DFT results

| Compound | Space group | Case | experiment | Functional | Result |
|---|---|---|---|---|---|
| BiSbTe4 | P3m1, No. 156 | - | - | hybrid DFT (HSE06) | theoretical band gap 0.79 eV |
| Bi4Ta18O13 (bismuth tantalum oxide) | P4/mmm, No. 123 | gap: HSE06 | - | r2SCAN, with independent particles | thickness for an optical density of 3 at 193 nm 52 nm; film's refractive index n at 193 nm 1.73; film's extinction coefficient k at 193 nm 2.07 |
| V3Ni2CuCa2O12 | C2/c, No. 15 | - | - | r2SCAN+U | volume 11.8 Å³/atom |
| Sn4BiPTe4 | Cm, No. 8 | temperature: 300 | - | PET-OMat, anharmonic (SCPH), on a structure that the potential relaxed and DFT didn't | anharmonicity σ, without zero-point motion, at 300 K by SCPH in a learned potential 0.38 |
| Cu2AgP6 (copper silver phosphide) | P21/c, No. 14 | - | - | DFT (r2SCAN) | energy of formation -0.12 eV/atom |
| Na2ThAs2 (sodium thorium arsenide) | P-3m1, No. 164 | (0001) face | - | r2SCAN+rVV10 | surface energy 0.31 J/m2 |
| NaAlSn4Ge (sodium aluminum tin germanide) | P1, No. 1 | - | - | hybrid DFT (HSE06) | theoretical band gap 0.86 eV |
| CsCuO | Cmcm | temperature: 300 | - | r2SCAN+U | lattice thermal conductivity along c at 300 K by the Boltzmann equation in r2SCAN+U 2.24 W/(m K) |
| delafossite CoCuO2 | - | - | - | r2SCAN+U+rVV10 | bulk modulus 210 GPa |
| Zn3Te2Se(0 1 0) | Cc, No. 9 | - | - | r2SCAN+rVV10 | surface energy 0.46 J/m2 |
| Al2InMgAs3Se | Pmm2, No. 25 | - | - | hybrid DFT (HSE06) | theoretical least direct gap 1.80 eV; theoretical band gap with spin-orbit coupling 1.71 eV; density 4.11 g/cm³; energy above competing phases 75 meV/atom |
| TaNbCo6 intermetallic | Fm-3m, No. 225 | - | - | DFT (r2SCAN) | largest atomic moment 0.85 μB; magnetisation 0.45 T; size of the spin polarisation at Fermi level 92 %; lead of parallel spins over the best other order 24 meV per magnetic atom |
| Ti7AlLa4Ba4O21N3(1 0 3) | P1, No. 1 | - | - | DFT (r2SCAN) | surface energy 1.20 J/m2 |
| Si16C15N | I-43m, No. 217 | - | - | DFT (r2SCAN) | least plasma energy over polarisations 3.07 eV; ratio of the second-greatest to the greatest of the three principal plasma energies 1; share of sunlight that a flat surface absorbs 72 %; transmittance of daylight through a film 10 nm thick 94 %; plasmonic quality −ε1/ε2 at 633 nm 0.00; reflectance at 633 nm 12 % |
| Cu2MnIn intermetallic | Fm-3m, No. 225 | - | saturation magnetisation 0.77 T (low temperature, T to 0 K) | DFT (r2SCAN) | largest atomic moment 3.98 μB; magnetisation 0.80 T; size of the spin polarisation at Fermi level 23 %; lead of parallel spins over the best other order 54 meV per magnetic atom |
| Sr2AlRhO6 (strontium aluminum rhodium oxide) | P63/mmc, No. 194 | (11-20) face | - | DFT (r2SCAN) | surface energy 1.09 J/m2 |